Computed values

crystal; symmetry; system; method; volume [Å³ per atom]
Hf1 Mn2 Se4; No. 10; -; r²SCAN+rVV10; 21.8
ordered GaAs0.8P0.2; No. 119; -; r²SCAN+rVV10; 22.0
SOCl2; P21/c; -; HSE06+D3; 24.7
Ag1 S2 Y1; No. 166; -; r2SCAN; 21.4
As5 La3 Mo1; No. 14; -; r²SCAN+rVV10; 25.9
Fe1 Mn1; No. 123; -; r2SCAN; 12.7
ThCo2; P4332; -; r2SCAN; 18.4
MnSiO4; I41md; -; HSE06; 8.4
H2 Hf1 N4 Ta2; No. 166; -; PBEsol; 9.6
Cu1 Ge2 Sb2; No. 156; -; r²SCAN+rVV10; 23.0
Co4 Ge1 Nb5; No. 12; -; r2SCAN; 14.6
Cu1 O2 Pt1; No. 67; -; r²SCAN+U; 11.9
AgSn2; I4/mcm; no spin; r²SCAN+rVV10; 23.3
Ni2 O5 Rh2; No. 62; -; r²SCAN+U; 10.2
Sb4 Sr3 Y2; No. 11; -; r2SCAN; 34.8
Nb1 O4 Se1; No. 14; -; r²SCAN+rVV10; 15.3
C1 Co1 Lu1; No. 131; -; PBEsol; 13.7
Ga2 Nb1 O5; No. 33; -; r2SCAN; 11.8
N1 O10 Rb7 Si2; No. 146; -; r2SCAN; 21.2
Cu4 Mg1 O3; No. 6; -; r2SCAN; 10.7
H2 Hf3 Mg2 N8 Ta2; No. 166; -; r2SCAN; 10.5
Cs2AuBi; Cmme; -; r2SCAN; 46.0
O2 Sn3; No. 10; -; r²SCAN+rVV10; 18.1
LaSc3O6; P63/m; -; r2SCAN; 13.6
In1 O5 Rh1 Ti1; No. 14; -; r2SCAN; 11.2
Au3 Rh1 Sb2; No. 14; -; r²SCAN+rVV10; 19.9
Co2 O5 Sb2; No. 1; -; r²SCAN+U+rVV10; 15.6
Al5 C5 V2; No. 194; -; r2SCAN; 10.8
NaTcO(AsO4); Pna21; -; r2SCAN; 14.1
Ge1 In2 Se2; No. 164; -; r²SCAN+rVV10; 28.1
Hf2 S5; No. 11; -; r²SCAN+rVV10; 21.4
Ru3As2; P63/mmc; -; r²SCAN+rVV10; 14.5